Calculated properties

Within HSE06 on r²SCAN geometries, an O atom (bonded to 2 In and 1 Zn at 1.86 to 2.10 Å) in InGaZnO4 quenched into the amorphous state at 3 K ps⁻¹ (sample 8, generated by quenching, no defect introduced) (remark: such values missed their lab check; a learned potential made the glass) is found to have a quadrupole coupling C_Q of ¹⁷O of 4.47 MHz.